Computed values

At the optB86b-vdW level, a (110)-oriented tetragonal PtTa surface (space group P4/mmm, #123) (17.8 Å film) shows a density of states within about 0.2 eV of the Fermi energy of 0.717 states/eV per atom.
According to PBEsol, trigonal Ag$_3$Co$_4$Ir (space group P3m1, #156) (remark: without LO-TO splitting) has a highest-frequency Γ mode without LO–TO splitting of 298 cm-1.
At the PBEsol level, Ir$_{Si}$ (site 2 of 2) in monoclinic SiO$_2$ (space group C2/c, #15) (1 in 18) shows a calculated energy of the lowest unoccupied state relative to the highest occupied state of 0.799 eV.
At the HSE06 level, a (010) film of Co5NiGa6 (about 12 Å thick ({110} on the underlying cubic axes), with Ru for the outermost Co) shows a density of states within about 0.2 eV of the Fermi energy of 0.274 states/eV per atom.
According to r²SCAN+SOC, tetragonal CuPt$_2$Y (space group I4/mmm, #139) has a density of states within about 0.4 eV of the Fermi energy of 0.331 states/eV per atom.
According to BEEF-vdW, orthorhombic Zr$_2$Mn$_2$AgLiS$_8$ (space group Imm2, #44) (remark: not the ground state; doubtful: it includes the strain energy of another functional's geometry) has an energy of mixing ΔE$_{mix}$ (reference states: LiMnZrS$_4$ and AgMnZrS$_4$, both in space group Imma) of 0.527 meV per atom.
At the r2SCAN level, Li$_{Si}$ in B2 CoSi (1 in 16) (remark: doubtful) shows a substitution energy E$_{sub}$ of -1.83 eV.
At the HSE06 level, a neutral Si vacancy (next to 6 Ir and 3 Ti) in TiIrSi (space group P31m) (27-atom cell) (remark: doubtful: the average over energy may be far from the value at the Fermi level itself, and can even change the other way) shows a density of states within about 0.4 eV of the Fermi energy of 0.412 states/eV per atom.
At the PBEsol level, the (100) surface of NiTa2O6 (space group P42/mnm) (9.5 Å film) shows an electron affinity χ of 6.20 eV.
According to HSE06, Pd$_{Nb}$ in Cr3Si-type Nb$_3$Si (1 in 24) has a density of states within about 0.4 eV of the Fermi energy of 0.678 states/eV per atom.
At the HSE03 level, As substituting for P in BaV2P2 (space group I4/mmm) (1 in 10) shows a density of states within about 0.4 eV of the Fermi energy of 0.532 states/eV per atom.
At the HSE03 level, Ru$_{Cu}$ (site 1 of 3) in triclinic Cu$_2$C$_3$S$_3$ (space group P-1, #2) (1 in 8) shows a total magnetic moment per cell of 0.890 μ_B and a largest single-site spin moment (m$_{max}$) of 1.179 μ_B.